Simulation summary

With r²SCAN, we obtain for a defect pair of interstitial hydrogen and substitutional gallium on the hafnium site (H_i–Ga_Hf) in hafnium zirconate (HfZrO4) [Pc, No. 7] (polar orthorhombic phase, Hf and Zr in alternate (001) planes, charge 0, C1 symmetry, local vibrational mode: the highest of 2, mainly a stretch of O-H) a share of the mode's kinetic energy (on the defect's H) of 0.94 and a share of the mode's kinetic energy (on an O 0.98 Å from the defect's H) of 0.06.
With r2SCAN + Boltzmann transport, we obtain for theta-CuGa2 (remark: this method missed its lab check) an electron mean free path at 295 K, as ρλ over the phonon-limited resistivity (along a) of 14.0 nm, an electron mean free path at 295 K, as ρλ over the phonon-limited resistivity (along c) of 14.1 nm, a current-weighted electron mean free path at 295 K (along a) of 14.6 nm and a current-weighted electron mean free path at 295 K (along c) of 14.3 nm.
With transition-state theory on rev-vdW-DF2//r2SCAN+rVV10, we obtain for the reaction MoCl5 → MoCl4* + Cl* at a full inhibitor layer of butanethiol (bound by BuSH + OH* → C4H9S* + H2O; 4.1 per nm²) on amorphous MoO3 slab with a surface OH density of 4.1 per nm², modeling the native oxide on molybdenum (cell footprint 1.46 nm², gas pressure set to 10 Pa) (remark: not checked against measurements; a product has no bond to the surface, and might desorb; a surface atom is drawn up, over an unknown barrier; includes a rearrangement of the surface; may be too low, as electrons probably enter the slab's coarsely sampled conduction band; no saddle was found; one patch of a glass that a learned potential made; other bonds change too; the product can fall back, so it assumes a further step that takes 1 s; the products lie above the transition state; with estimated vibrations) a log10 of the net rate per site in s⁻¹, ignoring competing reactions (250 °C) of -7.4, a log10 of the net rate per site in s⁻¹, ignoring competing reactions (400 °C) of -8.8 and a log10 of the net rate per site in s⁻¹, ignoring competing reactions (550 °C) of -9.6.
With transition-state theory on rev-vdW-DF2//r2SCAN+rVV10, we obtain for H2 adsorbed on methylated amorphous SiO2 (a model of SiOCH), with 2.8 Si-CH3 and 1.4 OH per nm², carrying the product of O-H* + Ru(PhEt)(Et-chd) → O-Ru(PhEt)(Et-chd·H)* (cell footprint 1.45 nm², gas pressure set to 10 Pa) (remark: not checked against measurements; one patch of a glass that a learned potential made; the slab may have a lower form) a log10 of the equilibrium fractional coverage by the intact molecule, ignoring reactions (250 °C) of -6.8.
Calculations on the reaction SiF4* → SiF3* + F* on Si/Ti-terminated Ti5Si3(0001) with rev-vdW-DF2 (remark: the program warned about an electronic state; the barrier may be too low, as DFT didn't follow the whole path) yield a Si-F distance in the transition state (breaking bond) of 2.19 Å, a magnitude of the transition state's imaginary frequency (rigid slab) of 112 cm-1, a net Bader charge on the adsorbate in the transition state of -1.32 e and a zero-point correction to the forward barrier of -0.02 eV.
Calculations on the oxidation of the Si–H bond in the silicon cluster model Si(SiH3)F2–H by HO2⁻ in aqueous solution (3 additional explicit water molecules, 1 M etchant, stepwise oxidation) with LC-ωPBE-D3(BJ)/SMD//B3LYP-D4 (remark: this method missed its lab check; no saddle was found, so a constrained structure stands in for it) yield a Gibbs energy of the first transition state relative to the separated reactants (Si-O forms, 25 °C) of 17.4 kJ/mol.
Calculations on methoxytrimethylsilane adsorbed on clean Mo(110) (cell footprint 1.12 nm²) with r2SCAN+rVV10 yield a molecular adsorption energy (negative if bound) of -1.05 eV.
Calculations on the etch step *Hf + *OH + HF(g) + HF(g) → *Hf-F + HF(g) + H2O(g) (HF turning OH into H2O, with a second HF as the proton's relay) on hydroxylated m-HfO2(-111) (2.3 terminal OH/nm², 2.3 bridging OH/nm², 2.3 H2O/nm²) (simulation cell with a 1.31 nm² cross-section parallel to the surface) with rev-vdW-DF2//r2SCAN+rVV10 (remark: not checked against measurements; a better way to the gas may need less; the product is barely a minimum) yield a desorption energy of both gaseous products of 1.93 eV.
Calculations on the reaction Ge2H6(g) → GeH3* + GeH3* (dissociative adsorption) at the two atoms of one dimer (bare Ge and bare Ge) on otherwise Cl-covered Ge(001)-2×1 (2.56 nm² cell) with HSE06-D3(BJ)//r2SCAN+rVV10 (remark: r2SCAN+rVV10 missed its lab check on barriers; a lower path may exist) yield an activation barrier (from the adsorbed state) of 1.06 eV, a transition-state energy (relative to the separated reactants) of 0.05 eV and a reverse barrier of 2.48 eV.
With r2SCAN on HSE06 geometries, we obtain for a defect pair of a vacancy on the nitrogen sublattice and substitutional oxygen on the nitrogen site (V_N–O_N) in aluminium nitride (AlN) (charge +1, spin 1/2, about Cs symmetry, nucleus: N with 4 Al at 1.88 to 1.90 Å, 3.56 Å from the atom with the most spin, mean of 2 alike) (remark: in a test radical the isotropic part was over 25% off the all-electron value) an isotropic ¹⁴N hyperfine coupling a of 12.4 MHz and an axial ¹⁴N hyperfine coupling b (A∥ = a + 2b) of 1.40 MHz.
With LDA, we obtain for t-HfO2 (space group P42/nmc) with 25% Zr placed in adjacent cation planes in turn, the planes perpendicular to b of the polar phase (no external stress, supercell composition Hf24Zr8O64) (remark: the same calculation in r2SCAN+rVV10 missed its lab check; functionals disagree widely) a mean static permittivity (at fixed strain) of 51.0, a lowest principal static permittivity (at fixed strain) of 18.7, a middle principal static permittivity (at fixed strain) of 65.7 and a highest principal static permittivity (at fixed strain) of 68.4.
Calculations on a defect pair of interstitial hydrogen and a vacancy on the oxygen sublattice (H_i–V_O) in hexagonal germanium(IV) oxide (lowest-energy configuration for each charge state) with DD-r2SCAN (remark: not checked against measurements) yield a relaxation volume (charge +1, Fermi level at the valence band top) of -10.4 Å³, a relaxation volume (charge +1, Fermi level at the conduction band bottom) of -2.8 Å³, a slope of the formation energy with tensile biaxial strain in the (001) plane (charge +1, Fermi level at the valence band top) of 38 meV/%, a slope of the formation energy with tensile strain under uniaxial stress along [100] (charge +1, Fermi level at the valence band top, minimum over orientations) of -2 meV/% and a slope of the formation energy with tensile strain under uniaxial stress along [100] (charge +1, Fermi level at the valence band top, maximum over orientations) of 26 meV/%.